- rhombohedral La3MoO6 (R-3, rhombohedral): r2SCAN+U d ln M/d ln V 0.13, inverse volume compressibility 116 GPa
- monoclinic La4Pd2Sn5 (C2/m, monoclinic): r2SCAN free-carrier plasma frequency 2.78 eV, r.m.s. Fermi speed 4.05 ×10⁵ m/s, bulk resistivity × electron mean free path 27.5 ×10⁻¹⁶ Ω m², lowest plasma frequency ωp 1.72 eV, highest plasma frequency ωp in any direction 3.54 eV, electrical resistivity times electron mean free path (ρ·λ) for transport along the best axis 17.1 ×10⁻¹⁶ Ω m²
- trigonal BiAlTeO6 (P-31c, trigonal): r2SCAN me* (DOS) 0.51 mₑ, conduction band effective density of states Nc at 300 K 9.1e+18 per cm³, energy offset of the second conduction band from the first 0.88 eV, effective mass of holes 0.68 mₑ, mh* (DOS) 1.1 mₑ, effective density of states at the valence band edge at 300 K 2.8e+19 per cm³
- monoclinic La2NiPt6Ge (C2/m, monoclinic): r2SCAN computed VBM–CBM gap 0.00 eV